Calculated properties

Compound	Symmetry	Case	Functional	Remark	Result
hexagonal La₂O₃	-	lanthanum-site silicon (Si_La), charge +1, atom: O with 1 Si at 1.65 Å and 3 La at 2.66 to 2.81 Å, 1.6 Å from the defect	HSE06 ΔSCF on r²SCAN geometries	such values missed their lab check	oxygen 1s core-electron binding energy minus its value at the same site in the defect-free lattice 1.20 eV; O 1s core-level shift with respect to the site-averaged pristine bulk value 1.33 eV
co-substituted antipolar Pbca-Hf₀.₅Zr₀.₅O₂ with Gd at a cation fraction of 6.25% and F at an anion fraction of 3.12%	-	stress-free, one quasi-random Hf15Zr15Gd2O62F2 cell	r²SCAN+rVV10	-	effective coordination number of O 3.4; mean bond length around O 2.145 Å; effective coordination number of F 3.0; mean bond length around F 2.215 Å
SiGe (F-43m) with B on 1.56% of the Si sites (3.7×10²⁰ cm⁻³)	-	ordered alloy, periodic array of neutral dopants, at the undoped r2SCAN lattice, no spin-orbit coupling	TASK on r²SCAN geometries	the same calculation in HSE06 missed its lab check	m_opt (pristine host, rigid-band model, equal hole density) 0.273 m₀; ħω_p (unscreened, undoped host in the RBA, equal hole density) 1.36 eV
clean TiN(100) surface	-	C atom (bonded to 2 O and C) of intact adsorbed acetic acid, coverage 0.86 per nm²	RPBE ΔSCF on r²SCAN+rVV10 geometries	not checked against measurements	ΔBE(C 1s) vs. C bonded to 2 O and C in AcOH(g) after adding Φ of the adsorbate-free surface -4.83 eV
Cu	Fm-3m	interstitial O at the intrinsic stacking fault on (111)	r2SCAN	not checked against measurements	segregation energy at the lowest-energy site in the fault (negative = bound) -0.280 eV
Cu monomer on Ru(0001) with a quarter of the first-layer atoms replaced by Ni	-	-	r²SCAN+rVV10	this method missed its lab check on metal adatoms; the added element's arrangement is assumed	adatom adsorption energy, E_ads = E(slab+atom) − E(slab) − E(atom) -3.560 eV
Li/Zr co-doped rocksalt GaN with 4.17% Li and 8.33% Zr on the cation sites	-	stress-free, one quasi-random Ga42Zr4Li2N48 cell	r²SCAN+rVV10	-	mean Ga charge state from Bader partitioning, positive for electron loss 1.74 e; mean Li charge state from Bader partitioning, positive for electron loss 0.89 e; mean Zr charge state from Bader partitioning, positive for electron loss 2.40 e; mean N charge state from Bader partitioning, positive for electron loss -1.76 e
O4 Si1 Zr1	No. 141	zirconium-site scandium (Sc_Zr)	HSE06	not checked against measurements	highest thermodynamically stable charge state 1 e; lowest stable charge state -1 e
gaseous Nb(SH)	-	name: (sulfanyl)niobium	B2GP-PLYP-D3(BJ)//ωB97X-D3(BJ)	not checked against measurements; spin-contaminated	vertical electron affinity 0.81 eV
ZnO (P63mc) at a doping level of 1.2×10²¹ cm⁻³ (2.78% substitution of Zn by Mo)	-	periodic array of neutral dopants, at the undoped r2SCAN lattice, site symmetry 3m, no spin-orbit coupling	HSE06 on r²SCAN geometries	this method missed its lab check	calculated band gap change of the undoped host at the same electron concentration in a jellium background -0.243 eV; shift of the absorption edge to higher energy in the dopant-free host with the same number of extra electrons in jellium 1.733 eV; electron optical effective mass (undoped host, same electron concentration, jellium background) 0.514 m₀; bare plasma energy of the jellium-doped host at the same electron density 2.51 eV
Al8 Mo3	No. 12	cell with β = 101°	RPBE + defect scattering theory	not checked against measurements; only the initial slope, as a whole at.% may add far less; may not be converged with the cell's size	residual resistivity per at.% of excess Mo (dilute limit, with Mo on Al's site as the compensating defect, at the 4i Al site whose nearest neighbor is Al at 2.68 Å) 19000 μΩ cm
In-Zn-O in the amorphous phase (In:Zn at. ratio 1:3)	-	O atom (bonded to 3 In and 1 Zn; 3.69 Å from the defect) at interstitial H (charge +1; as a hydroxyl; nearest metals Zn at 2.3 Å, Zn at 2.4 Å, Zn at 2.4 Å, Zn at 2.6 Å and Zn at 2.6 Å)	HSE06 on r²SCAN geometries	such values missed their lab check; a learned potential made the glass	¹⁷O NMR quadrupolar coupling parameter C_Q -1.86 MHz
one Au atom on free-standing pristine monolayer MoS₂ in the 1H phase, under 2% biaxial tension	-	at the transition state for passing through	r²SCAN+rVV10	-	atom-to-midplane distance of the sheet 0.00 Å; electrons lost by Au according to Bader charge analysis -0.10 e; local magnetic moment on the Au atom from Hirshfeld partitioning 0.06 μ_B; net magnetic moment (spin) 1 μ_B; shortest Au-S distance 2.38 Å; shortest Au-Mo distance 2.50 Å
4H-SiC	-	hydrogen–magnesium defect pair (Hᵢ–Mg_Si), 4H polytype, charge 0, spin 1/2, on the quasi-cubic site of Si, about C1 symmetry, nucleus: Si with 4 C at 1.85 to 1.89 Å, 1.85 Å from the atom with the most spin, the higher in isotropic coupling's size of 2 such	HSE06	-	Voronoi atomic spin population ρ 0.004 electrons; s-orbital spin population in the atom's PAW sphere -0.003 electrons; atomic p spin population ρp (PAW sphere) -0.004 electrons; atomic d spin population ρd (PAW sphere) 0.010 electrons
Rh	No. 225	pair of substitutional aluminum (replacing rhodium) and interstitial oxygen atoms, 108-site supercell, 1.76 Å apart, sharing no host neighbours, O beside 3 Rh	r2SCAN	-	minimum O-Rh distance 1.95 Å
gas-phase ion-pair formation e⁻ + MoCl4(OEt) → MoCl4⁻ + OEt⁺ (rearranged) + e⁻	-	-	r²SCAN-D4//ωB97X-D3(BJ)	not checked against measurements	0 K thermochemical limit for the reaction 6.25 eV